We ran hybrid DFT (HSE06) on substitutional tantalum on the ytterbium site in YbRhIn5 (P4/mmm) (1 of 4 replaced) (remark: doubtful) and found that its DOS within ~0.4 eV of EF is 0.252 states/eV per atom.